Computed values

With HISS, we obtain for tetragonal AgAuZnCl4 in I-4 (remark: doubtful: it includes the strain energy of another functional's geometry) an excess enthalpy over a mechanical mixture of I-4 Ag2ZnCl4 and I-4 Au2ZnCl4 of -1.768 meV per atom.